{"formula": "InPF6", "sg": "R-3", "xc": "SevenNet-l3i5 (machine-learned potential)", "remark": "doubtful", "ΔHf [eV per atom]": -2.49}
{"formula": "ordered Hf0.5Zr0.5SnS4", "sg": "C2/m, #12", "case": "+2.4% (001) biaxial strain, out-of-plane dimension fixed", "xc": "SevenNet-l3i5 (machine-learned potential)", "E(ε) − E(0) [meV per atom]": 7.032, "mean in-plane normal stress in the tension-positive convention [GPa]": 1.839}
{"formula": "C10H18", "sg": "P21/c", "case": "at 1.5 GPa", "xc": "rVV10", "directionally averaged hole effective mass (harmonic mean) [m_e]": 1.913}
{"formula": "cobalt nickel telluride (Co5NiTe8)", "sg": "F-43m, #216", "xc": "PBEsol", "mean density of states in a window of roughly ±0.4 eV centred on EF [states/eV per atom]": 0.605}
{"formula": "cesium chromium selenide (CsCrSe2)", "sg": "R-3m, #166", "xc": "WC", "remark": "without LO-TO splitting", "maximum zone-center phonon frequency (no LO-TO splitting) [cm⁻¹]": 250}
{"formula": "Nb5Ir4Pd intermetallic", "sg": "P4/mmm, #123", "xc": "PBEsol", "volume [A^3/atom]": 15.6}
{"formula": "cobalt zinc germanide (Co3Zn2Ge)", "sg": "P-3m1, #164", "xc": "r2SCAN", "unit cell dimension a [Å]": 4.004, "length of lattice vector c [Å]": 4.927, "ρ_calc [g/cm³]": 9.230, "nearest-neighbor distance averaged over all atoms [Å]": 2.428}
{"formula": "iron iridium selenide (FeIrSe3)", "sg": "Cmc2_1, #36", "case": "with the lattice vectors of FeCoSe3", "xc": "PBEsol", "mean density of states in a window of roughly ±0.2 eV centred on EF [states/eV per atom]": 0.360}
{"formula": "HgRu2P", "sg": "Cmcm", "xc": "MACE-MPA-0 (machine-learned potential)", "remark": "doubtful: it relaxed to a cell whose proportions differ from the given one's by over 8%", "volume [A^3/atom]": 15.6}
{"formula": "manganese cobalt silicide (Mn2Co3Si)", "sg": "P6_3/mmc, #194", "xc": "rMS-RPBEl", "volume [A^3/atom]": 12.1}
{"formula": "SO2", "sg": "Aea2, #41", "xc": "LDA", "computed direct gap Eg,dir [eV]": 3.168}
{"formula": "Fe2CuIO6", "sg": "R3, #146", "xc": "PBEsol", "remark": "not the ground state", "maximum spin magnetic moment on a single atom [Bohr magnetons]": 3.774}
{"formula": "FeSn2 intermetallic", "sg": "Fmmm, #69", "xc": "PBEsol", "ΔHf [eV per atom]": -0.08}
{"formula": "In3Ag2Co2Sb3", "sg": "P3m1", "xc": "optPBE-vdW", "mean density of states in a window of roughly ±0.2 eV centred on EF [states/eV per atom]": 0.589}
{"formula": "Lu4CGa2", "sg": "I4/mmm, #139", "xc": "mBEEF", "mean density of states in a window of roughly ±0.2 eV centred on EF [states/eV per atom]": 0.334}
{"formula": "Nb2RuCu3 intermetallic", "sg": "P6_3/mmc, #194", "xc": "r2SCAN", "volume [A^3/atom]": 14.0}